DFT results

β-Si<sub>3</sub>N<sub>4</sub>(0001) slab with 6.0 NH<sub>2</sub> and 6.0 NH surface sites per nm², reaction N-SiH3* + N2H4 → N-SiH2(NHNH2)* + H2 (co-reactant's ligand exchange; following N-H* + SiH3(NiPr2) → N-SiH3* + HNiPr2; the grafted Si is bonded to one NH of the surface), 1.50 nm² surface cell; r2SCAN+rVV10; pre-reaction HOMO level of the slab relative to E<sub>vac</sub>: -4.54 eV; lowest unoccupied orbital energy of the unreacted slab on the vacuum scale: -0.64 eV; position of the slab's highest filled level on the vacuum scale following the reaction and release of any volatile product: -4.59 eV; lowest unoccupied energy level of the product slab with respect to vacuum, without any gaseous by-product: -0.66 eV